Task: estimate the r2SCAN result for AgCa₄InN₂ (#38).
Answer: Ag 4d electron count per atom (filled states) 9.9, DOS-weighted average of E − E_F over occupied Ag 4d states -4.85 eV, In 5s electron count per atom (filled states) 1.6, DOS-weighted average of E − E_F over occupied In 5s states -5.35 eV, In 5p electron count per atom (filled states) 2.7 and DOS-weighted average of E − E_F over occupied In 5p states -1.67 eV

Task: estimate the r²SCAN+U result for Mn2(PO4)Cl (Pna21).
Answer: Cl 3p electron count per atom (filled states) 5.7 and centroid of the occupied Cl 3p PDOS (E_VBM = 0) -2.48 eV

Q: What does r2SCAN give for Nb₅Pt₂Ta (#115)?
A: The Ta 5d electron count per atom (filled states) is 3.9, the DOS-weighted average of E − E_F over occupied Ta 5d states is -2.55 eV, the Nb 4d electron count per atom (filled states) is 4.2, the DOS-weighted average of E − E_F over occupied Nb 4d states is -2.41 eV, the Pt 5d electron count per atom (filled states) is 8.7 and the DOS-weighted average of E − E_F over occupied Pt 5d states is -4.49 eV.

Task: estimate the r2SCAN result for AlMnPd₄ (#12).
Answer: Mn 3d electron count per atom (filled states) 5.4, DOS-weighted average of E − E_F over occupied Mn 3d states -3.26 eV, Pd 4d electron count per atom (filled states) 9.4, DOS-weighted average of E − E_F over occupied Pd 4d states -3.08 eV, Al 3p electron count per atom (filled states) 2.1 and DOS-weighted average of E − E_F over occupied Al 3p states -4.20 eV

Q: What does r2SCAN give for Ag₅Co₂La₄ (#10)?
A: The Ag 4d electron count per atom (filled states) is 9.8 and the DOS-weighted average of E − E_F over occupied Ag 4d states is -5.15 eV.

Q: What does r2SCAN give for AuLa₂PdPt (#11)?
A: The La 5d electron count per atom (filled states) is 2.1, the DOS-weighted average of E − E_F over occupied La 5d states is -2.60 eV, the La 4f electron count per atom (filled states) is 0.2, the DOS-weighted average of E − E_F over occupied La 4f states is -2.39 eV, the Pd 4d electron count per atom (filled states) is 9.3 and the DOS-weighted average of E − E_F over occupied Pd 4d states is -2.65 eV.

Task: estimate the r2SCAN result for Sr3Pd8In (R3m).
Answer: Pd 4d electron count per atom (filled states) 9.5, DOS-weighted average of E − E_F over occupied Pd 4d states -2.54 eV, In 5s electron count per atom (filled states) 1.5, DOS-weighted average of E − E_F over occupied In 5s states -4.84 eV, In 5p electron count per atom (filled states) 1.8 and DOS-weighted average of E − E_F over occupied In 5p states -3.02 eV

Q: What does r²SCAN+rVV10 give for BiCuHf (#51)?
A: The Hf 5d electron count per atom (filled states) is 3.1, the DOS-weighted average of E − E_F over occupied Hf 5d states is -2.32 eV, the Cu 3d electron count per atom (filled states) is 9.6, the DOS-weighted average of E − E_F over occupied Cu 3d states is -3.65 eV, the Bi 6s electron count per atom (filled states) is 1.8 and the DOS-weighted average of E − E_F over occupied Bi 6s states is -10.79 eV.

Q: What does r²SCAN+rVV10 give for BrHgIO₂Pb₂ (#8)?
A: The Pb 6s electron count per atom (filled states) is 1.9, the centroid of the occupied Pb 6s PDOS (E_VBM = 0) is -6.28 eV, the Pb 6p electron count per atom (filled states) is 1.1, the centroid of the occupied Pb 6p PDOS (E_VBM = 0) is -2.91 eV, the Hg 5d electron count per atom (filled states) is 9.8 and the centroid of the occupied Hg 5d PDOS (E_VBM = 0) is -6.13 eV.

Task: estimate the r²SCAN+U result for CoO₁₄S₂Sm₂Te₂ (#2).
Answer: Sm 5d electron count per atom (filled states) 1.1, centroid of the occupied Sm 5d PDOS (E_VBM = 0) -4.06 eV, Co 3d electron count per atom (filled states) 7.2, centroid of the occupied Co 3d PDOS (E_VBM = 0) -2.26 eV, Te 5s electron count per atom (filled states) 1.3 and centroid of the occupied Te 5s PDOS (E_VBM = 0) -8.34 eV

Q: What does r2SCAN give for Al₄CaW₂ (#139)?
A: The W 5d electron count per atom (filled states) is 5.2, the DOS-weighted average of E − E_F over occupied W 5d states is -2.27 eV, the Al 3p electron count per atom (filled states) is 2.4 and the DOS-weighted average of E − E_F over occupied Al 3p states is -3.20 eV.

Q: What does r2SCAN give for GdHS₂ (#11)?
A: The Gd 5d electron count per atom (filled states) is 1.7, the Gd 4f electron count per atom (filled states) is 7.1, the centroid of the occupied Gd 4f PDOS (E_VBM = 0) is -4.10 eV, the H 1s electron count per atom (filled states) is 0.5, the centroid of the occupied H 1s PDOS (E_VBM = 0) is -4.99 eV and the S 3p electron count per atom (filled states) is 4.7.